Simulation summary

Calculations on N on O's site next to interstitial H in monoclinic ZrO2 in P21/c (charge -1, spin 1/2, on the O site with 3 Zr at a mean 2.09 Å, about C1 symmetry, nucleus: Zr with 7 O at 2.09 to 2.27 Å, 3.3 Å from the atom with the most spin) with DD-PBE0 on HSE06 geometries (remark: not checked against measurements; this charge is never the stable one) yield an e²qQ/h (⁹¹Zr) of -16.1 MHz.

With HSE, we obtain for a vacancy of O in HfZrO4 in Pc (polar orthorhombic phase, Hf and Zr in alternate (001) planes, charge +1, spin 1/2, on the O site with 1 Hf and 2 Zr at a mean 2.11 Å, about C1 symmetry, nucleus: Zr with 6 O at 2.01 to 2.25 Å, 3.94 Å from the atom with the most spin) an e²qQ/h (⁹¹Zr) of -40.9 MHz, a quadrupolar asymmetry parameter η_Q of 0.43, a spin density integrated over the atom's Voronoi cell of 0.153 electrons, a PAW-sphere s spin population of the atom of 0.011 electrons, a N_p↑ − N_p↓ in the atom's PAW sphere of 0.004 electrons and an integrated d spin density inside the atomic PAW sphere of 0.046 electrons.